First-principles data

At the r²SCAN+rVV10 level, Pd adatom on a free-standing 1T-HfSe2 monolayer containing a single top-layer Se vacancy (at the transition state for crossing the sheet) (remark: the spin state depends on the k-mesh) shows a μ_Pd (Hirshfeld) of 0.04 Bohr magnetons and a net spin magnetization of 0 Bohr magnetons.
At the r²SCAN+rVV10 level, Pd adatom on a free-standing 1T-ZrS2 monolayer containing a single top-layer S vacancy (at the transition state for crossing the sheet) (remark: the spin state depends on the k-mesh) shows a μ_Pd (Hirshfeld) of 0.00 Bohr magnetons and a net spin magnetization of 0 Bohr magnetons.